Compound, Case, Method, Remark, Apsis of the collision at 1 eV [angstrom], Apsis of the collision at 3 eV [angstrom], Apsis of the collision at 10 eV [angstrom], Apsis of the collision at 30 eV [angstrom], Apsis of the collision at 100 eV [angstrom], Apsis of the collision at 300 eV [angstrom]
an isolated pair of neutral Li and Cd atoms, "lowest electronic state found, head-on collision, by centre-of-mass energy", scalar-relativistic ωB97M-V, not checked against measurements, 2.028, 1.698, 1.314, 1.016, 0.741, 0.513